Computed values

Cs2Hg3Te4 [P4_2/mbc] by r²SCAN+rVV10 => atomic volume 40 Å³/atom
PbBi2CuO5 [P-4] by r²SCAN+rVV10 => computed E_g 0.0 eV
Fe3B2 [P4/mbm] by r2SCAN meta-GGA => mass density 7.11 g/cm3, ΔE vs. competing phases -2 meV per atom, E_coh 5.53 eV atom⁻¹, density of states at the Fermi level 0.43 per eV per atom
NaBaH3 [I4/mcm] by G0W0 with the Bethe-Salpeter equation (from r²SCAN) => computed optical band gap (G0W0-BSE) 4.04 eV, G0W0-BSE energy of the first direct exciton 4.04 eV, computed exciton binding energy E_b accounted for in the optical band gap 0.33 eV
CsH2PO4 [P2_1/m] by HSE06 hybrid DFT => computed direct gap E_g^dir 7.39 eV
Rb2InGaH4 [Pmma], gap: HSE06, wavelength: 589, thickness: 500 by an independent-particle absorption spectrum (r²SCAN, shifted to HSE06's gap) => computed absorption onset offset E_onset − E_g 0.48 eV, 589 nm refractive index 2.50, Δn(589 nm) 1.441
ThNiSn [F-43m] by HSE06 hybrid DFT => computed direct gap E_g^dir 0.61 eV
Sm2Co9Ga8 [R-3m] by r2SCAN meta-GGA (remark: 4f moments left out) => highest magnetic moment on any atom 1.75 Bohr magnetons, net magnetization 0.00 T, modulus of the electron spin polarization P(E_F) 0.0 %, energy by which FM order is favored over the best competing order -8 meV per magnetic atom